Simulation summary

formula  symmetry  theory  other spins edge below the valence band top [eV]  other spins edge above the conduction band bottom [eV]
NaSr2CrF8  P21/c  r2SCAN+U  1.92  0.86
NpPaNaSe4  Imma, No. 74  r2SCAN+rVV10  1.90  0.46